Task: estimate the HSE06 ΔSCF on r2SCAN geometries result for Hf-site Zr paired with interstitial O in m-HfO2 (charge +2, atom: Zr with 7 O at 2.05 to 2.41 Å, part of the defect) (remark: such values missed their lab check, which had only other elements).
Answer: core-level Zr 3d binding-energy shift (relative to Zr on Hf's site at charge 0) 0.63 eV

Q: What does r2SCAN ΔSCF on HSE06 geometries give for a Zr atom (bonded to 7 O at 2.04 to 2.36 Å; 0.3 Å into the amorphous Hf0.5Zr0.5O2 from the interface) in a stack of a-Hf0.5Zr0.5O2/a-SiO2 stack (remark: atoms' shifts narrowly missed their lab check; one small model of the interface)?
A: The core-level Zr 3d binding-energy shift (relative to the mean line inside the amorphous Hf0.5Zr0.5O2) is 0.82 eV.

Task: estimate the PBEsol ΔSCF on r2SCAN geometries result for an O vacancy in ordered Hf0.5Zr0.5O2 (space group Pc) (polar orthorhombic phase, Hf and Zr in alternate (001) planes, charge +2, on the O site with 2 Hf at 2.04 to 2.14 Å and 1 Zr at 2.17 Å, atom: Zr with 6 O at 2.02 to 2.19 Å, 2.4 Å from the defect) (remark: such values missed their lab check, which had only other elements).
Answer: core-level Zr 3d binding-energy shift (relative to the perfect crystal) 0.31 eV

Task: estimate the PBEsol ΔSCF on r2SCAN geometries result for Si-site Zr paired with an O vacancy in alpha-quartz SiO2 (space group P3221) (charge +2, atom: Zr with 6 O at 1.89 to 2.64 Å, part of the defect) (remark: such values missed their lab check, which had only other elements; an unsure alignment).
Answer: core-level Zr 3d binding-energy shift (relative to Zr on Si's site at charge 0) 1.96 eV